Task: estimate the r2SCAN meta-GGA result for N on the C sublattice at the Si-terminated core of the Frank partial dislocation of vacancy character in SiC in P6₃mc (4H polytype, Burgers vector 1/4[0001], line along ⟨11-20⟩, fault plane (0001), lowest core structure found, one defect per 12.3 Å of line) (remark: not checked against measurements).
Answer: +1/0 charge-state transition energy at the dislocation core, referenced to the bulk valence band edge 1.33 eV

Q: What does r2SCAN meta-GGA give for Ir on Si's site at the Lomer edge dislocation in Si in Fd-3m (Burgers vector 1/2⟨110⟩, line along ⟨110⟩, glide plane (001), core structure: 5/7 ring, one defect per 15.4 Å of line) (remark: not checked against measurements; the crystal between the cell's cores is strongly sheared)?
A: The (+1/0) transition level above the bulk valence band maximum for the defect in bulk material is 0.45 eV and the (0/-1) transition level above the bulk valence band maximum for the defect in bulk material is 0.76 eV.